DFT results

Cu2CoO3 (Cmc21) was studied in DFT-r2SCAN, where its ρ_calc equals 5.79 g cm⁻³, its E_coh equals 4.28 eV atom⁻¹ and its D(E_F) equals 0.534 per eV per atom.
LiV4O8 (Pm) was studied in r2SCAN+U, where its ρ_calc equals 4.18 g cm⁻³ and its E_compound − E_competing phases equals 43 meV atom⁻¹.
Within DFT-r2SCAN, VNiRu₃Be₃ (R3̄m, no. 166) is found to have a ρ_calc of 8.28 g cm⁻³, an E_coh of 5.24 eV atom⁻¹ and a D(E_F) of 0.64 per eV per atom.
Experiment gives MnScO3 (P63cm) a density of 4350 kg/m³. MnScO₃ (R3̄, no. 148) was studied in r2SCAN+U, where its ρ_calc equals 4.43 g cm⁻³.
Within r2SCAN+U, NaFe2O3 (P2) is found to have a ρ_calc of 4.78 g cm⁻³.
RbMnFeS₃ (C2/c, no. 15) was studied in r2SCAN+rVV10, where its ρ_calc equals 3.39 g cm⁻³, its E_compound − E_competing phases equals 30 meV atom⁻¹ and its E_coh equals 4.12 eV atom⁻¹.
perovskite barium hafnium sulfide was studied in DFT-r2SCAN, where its ρ_calc equals 5.55 g cm⁻³, its E_compound − E_competing phases equals -23 meV atom⁻¹ and its E_coh equals 5.59 eV atom⁻¹.
Within DFT-r2SCAN, LuCoSi₂ (P6₃/mmc, no. 194) is found to have a ρ_calc of 8.03 g cm⁻³, an E_coh of 5.33 eV atom⁻¹ and a D(E_F) of 0.135 per eV per atom.
Within r2SCAN+rVV10, Tl₂AgBSe₄ (Cm, no. 8) is found to have a ρ_calc of 6.36 g cm⁻³, an E_compound − E_competing phases of 95 meV atom⁻¹ and an E_coh of 3.32 eV atom⁻¹.
In the lab, FeOF (rutile, P42/mnm) shows a density of 4.55 g/cm³ (single crystal, X-ray density, X-ray cell). FeOF (iron oxyfluoride) (Cmmm, no. 65) was studied in r2SCAN+U, where its ρ_calc equals 4.56 g cm⁻³ and its E_compound − E_competing phases equals 69 meV atom⁻¹.
Measurements on As2Te3 (P21/c) find a density of 6.1 g/cm³. Measurements on As2Te3 (C2/m) find a cohesive energy of 2.64 eV per atom (heats of formation). As2Te3 (P21/c) was studied in r2SCAN+rVV10, where its ρ_calc equals 5.73 g cm⁻³, its E_compound − E_competing phases equals 23 meV atom⁻¹ and its E_coh equals 2.71 eV atom⁻¹.
Pd₃Sb (P6₃/m, no. 176) was studied in DFT-r2SCAN, where its ρ_calc equals 11.14 g cm⁻³, its E_coh equals 4.07 eV atom⁻¹ and its D(E_F) equals 0.519 per eV per atom.